Calculated properties

Formula	System	Functional	Remark	Result
a free-standing (100) film of 2 cation layers cut from non-polar orthorhombic (Pbcn) HfO2	indexed on a 4.9 × 5.7 × 5.2 Å cell, bare	r2SCAN+rVV10	not checked against measurements; the film left that phase as it relaxed, and what it became depends on the search	mean Bader charge of the cations in cation layer 1, counted inward from the surface and averaged over the two faces 2.60 e
unsupported 8-cation-layer ZrO2 (001) slab cleaved from the monoclinic P21/c phase	in-plane cell optimized, areas taken as A_0 (as cut), no surface passivation	r2SCAN+rVV10	not checked against measurements	mean Bader charge of the cations in cation layer 1, counted inward from the surface and averaged over the two faces 2.61 e; mean Bader charge of the cations in cation layer 2, counted inward from the surface and averaged over the two faces 2.67 e; mean Bader charge of the cations in cation layer 3, counted inward from the surface and averaged over the two faces 2.67 e; mean Bader charge of the cations in cation layer 4, counted inward from the surface and averaged over the two faces 2.67 e